Computed values

CoCp2 adsorbed on hydroxylated wurtzite ZnO(0001), with 5.6 bridging OH per nm², 0.92 intact molecules per nm² / r2SCAN+rVV10 (remark: the slab has an unscreened polarization field; at best metastable, as a reacted form is lower in r2SCAN+rVV10) / minimum nonbonded H(ads)···Zn(surf) distance 2.77 Å / largest change in Co-C bond length on adsorption 0.049 Å / largest change in d(C–C) from the free to the adsorbed molecule 0.025 Å